DFT results

Gallium incorporated on the aluminum sublattice next to sulfur incorporated on the nitrogen sublattice in wurtzite aluminum nitride (most stable geometry for each charge state) was studied in DD-r²SCAN (remark: not checked against measurements), where its relaxation volume (charge 0) equals 16.2 Å³, its slope of the formation energy with tensile biaxial strain in the (001) plane (charge 0) equals -280 meV/%, its slope of the formation energy with tensile strain under uniaxial stress along [100] (charge 0, minimum over orientations) equals -104 meV/% and its slope of the formation energy with tensile strain under uniaxial stress along [100] (charge 0, maximum over orientations) equals -98 meV/%. Aluminum incorporated on the silicon sublattice next to an interstitial fluorine atom in 4H-silicon carbide (most stable geometry for each charge state) was studied in DD-r²SCAN (remark: the pair may not be bound; not checked against measurements), where its relaxation volume (charge -2, Fermi level at the valence band top) equals 12.6 Å³, its relaxation volume (charge -2, Fermi level at the conduction band bottom) equals 11.7 Å³, its slope of the formation energy with tensile biaxial strain in the (001) plane (charge -2, Fermi level at the valence band top) equals -258 meV/%, its slope of the formation energy with tensile strain under uniaxial stress along [100] (charge -2, Fermi level at the valence band top, minimum over orientations) equals -108 meV/% and its slope of the formation energy with tensile strain under uniaxial stress along [100] (charge -2, Fermi level at the valence band top, maximum over orientations) equals -100 meV/%. Beryllium incorporated on the gallium sublattice next to calcium incorporated on the gallium sublattice in β-gallium oxide (C2/m) (most stable geometry for each charge state) was studied in r2SCAN (remark: not checked against measurements), where its relaxation volume (charge 0) equals 7.0 Å³, its slope of the formation energy with tensile biaxial strain in the (001) plane (charge 0) equals -169 meV/% and its slope of the formation energy with tensile strain under uniaxial stress along [100] (charge 0) equals -67 meV/%. An interstitial helium atom in vanadium disilicide (VSi₂) (P6₂22) (lowest-energy site, He coordinated by 1 V and 2 Si) was studied in r2SCAN (remark: rough, from a coarse k-mesh), where its relaxation volume equals 8.5 Å³. Within DD-r²SCAN, Si on Hf's site next to Ta on Hf's site in HfO2 (Pca21) (in its lowest form at each charge) (remark: not checked against measurements) is found to have a relaxation volume (charge +1, Fermi level at the valence band top) of -3.0 Å³, a relaxation volume (charge +1, Fermi level at the conduction band bottom) of -1.2 Å³, a slope of the formation energy with tensile biaxial strain in the (001) plane (charge +1, Fermi level at the valence band top) of -39 meV/% and a slope of the formation energy with tensile strain under uniaxial stress along [100] (charge +1, Fermi level at the valence band top) of -92 meV/%. C on N's site next to C on N's site in β-Si3N4 (P63/m) (in its lowest form at each charge) was studied in HSE06 (remark: the pair may not be bound; not checked against measurements), where its relaxation volume (charge -2, Fermi level at the valence band top) equals 7.6 Å³, its relaxation volume (charge -2, Fermi level at the conduction band bottom) equals 3.2 Å³, its slope of the formation energy with tensile biaxial strain in the (001) plane (charge -2, Fermi level at the valence band top) equals -126 meV/%, its slope of the formation energy with tensile strain under uniaxial stress along [100] (charge -2, Fermi level at the valence band top, minimum over orientations) equals -99 meV/% and its slope of the formation energy with tensile strain under uniaxial stress along [100] (charge -2, Fermi level at the valence band top, maximum over orientations) equals 80 meV/%. Within r2SCAN, oxygen incorporated on the nitrogen sublattice next to scandium incorporated on the gallium sublattice in wurtzite gallium nitride (most stable geometry for each charge state) (remark: not checked against measurements) is found to have a relaxation volume (charge +1, Fermi level at the valence band top) of 6.0 Å³, a relaxation volume (charge +1, Fermi level at the conduction band bottom) of 11.7 Å³, a slope of the formation energy with tensile biaxial strain in the (001) plane (charge +1, Fermi level at the valence band top) of -179 meV/%, a slope of the formation energy with tensile strain under uniaxial stress along [100] (charge +1, Fermi level at the valence band top, minimum over orientations) of -66 meV/% and a slope of the formation energy with tensile strain under uniaxial stress along [100] (charge +1, Fermi level at the valence band top, maximum over orientations) of -49 meV/%. Within DD-r²SCAN, aluminum incorporated on the tin sublattice next to indium incorporated on the tin sublattice in rutile tin dioxide (most stable geometry for each charge state) (remark: the pair may not be bound; not checked against measurements) is found to have a relaxation volume (charge -2, Fermi level at the valence band top) of -2.1 Å³, a relaxation volume (charge -2, Fermi level at the conduction band bottom) of -19.3 Å³, a slope of the formation energy with tensile biaxial strain in the (001) plane (charge -2, Fermi level at the valence band top) of 3 meV/% and a slope of the formation energy with tensile strain under uniaxial stress along [100] (charge -2, Fermi level at the valence band top) of 1 meV/%. Within PBEsol, a substitutional zirconium impurity in gold (Au) (Fm-3m) (remark: this method missed its lab check) is found to have a relaxation volume of 3.6 Å³, a slope of the formation energy with tensile biaxial strain in the (111) plane of -24 meV/% and a slope of the formation energy with tensile strain under uniaxial stress along [100] of -3 meV/%. A substitutional beryllium impurity next to a substitutional beryllium impurity in carbon (C) (Fd-3m) (most stable geometry for each charge state) was studied in DD-r²SCAN, where its relaxation volume (charge -2, Fermi level at the valence band top) equals 7.6 Å³, its relaxation volume (charge -2, Fermi level at the conduction band bottom) equals 5.9 Å³, its slope of the formation energy with tensile biaxial strain in the (001) plane (charge -2, Fermi level at the valence band top) equals -399 meV/%, its slope of the formation energy with tensile strain under uniaxial stress along [110] (charge -2, Fermi level at the valence band top, minimum over orientations) equals -283 meV/% and its slope of the formation energy with tensile strain under uniaxial stress along [110] (charge -2, Fermi level at the valence band top, maximum over orientations) equals -112 meV/%. Within r2SCAN, calcium incorporated on the zirconium sublattice next to nitrogen incorporated on the oxygen sublattice in monoclinic zirconia (P2₁/c) (most stable geometry for each charge state) (remark: not checked against measurements) is found to have a relaxation volume (charge +2, Fermi level at the valence band top) of 15.1 Å³ and a relaxation volume (charge +2, Fermi level at the conduction band bottom) of 15.3 Å³. Within DD-r²SCAN, In on Ge's site next to interstitial H in diamond-cubic Ge (Fd-3m) (in its lowest form at each charge) is found to have a relaxation volume (charge 0) of 20.7 Å³, a slope of the formation energy with tensile biaxial strain in the (001) plane (charge 0, minimum over orientations) of -127 meV/%, a slope of the formation energy with tensile biaxial strain in the (001) plane (charge 0, maximum over orientations) of -117 meV/%, a slope of the formation energy with tensile strain under uniaxial stress along [110] (charge 0, minimum over orientations) of -69 meV/% and a slope of the formation energy with tensile strain under uniaxial stress along [110] (charge 0, maximum over orientations) of -56 meV/%. C on B's site next to S on N's site in BN (F-43m) (in its lowest form at each charge) was studied in DD-r²SCAN (remark: not checked against measurements), where its relaxation volume (charge +1, Fermi level at the valence band top) equals 9.4 Å³, its relaxation volume (charge +1, Fermi level at the conduction band bottom) equals 10.0 Å³, its slope of the formation energy with tensile biaxial strain in the (001) plane (charge +1, Fermi level at the valence band top) equals -379 meV/%, its slope of the formation energy with tensile strain under uniaxial stress along [110] (charge +1, Fermi level at the valence band top, minimum over orientations) equals -234 meV/% and its slope of the formation energy with tensile strain under uniaxial stress along [110] (charge +1, Fermi level at the valence band top, maximum over orientations) equals -148 meV/%. Within r2SCAN, an interstitial silicon atom in cubic calcium fluoride (in the lowest-lying minimum on its diffusion path) (remark: a rival form or path lies close; not checked against measurements) is found to have a relaxation volume (charge 0) of 32.6 Å³. Within r2SCAN, silicon incorporated on the aluminum sublattice next to a vacancy on the aluminum sublattice in zinc-blende aluminum arsenide (F-43m) (most stable geometry for each charge state) (remark: the spin is unsure; not checked against measurements) is found to have a relaxation volume (charge 0) of -12.5 Å³, a slope of the formation energy with tensile biaxial strain in the (001) plane (charge 0, minimum over orientations) of 25 meV/%, a slope of the formation energy with tensile biaxial strain in the (001) plane (charge 0, maximum over orientations) of 81 meV/%, a slope of the formation energy with tensile strain under uniaxial stress along [110] (charge 0, minimum over orientations) of -17 meV/% and a slope of the formation energy with tensile strain under uniaxial stress along [110] (charge 0, maximum over orientations) of 50 meV/%. Within r2SCAN, B migration by the interstitial mechanism in W (Pm-3n) (at the highest saddle for diffusion in three dimensions, B next to 5 W) (remark: rough, from a coarse k-mesh) is found to have a relaxation volume of 9.1 Å³.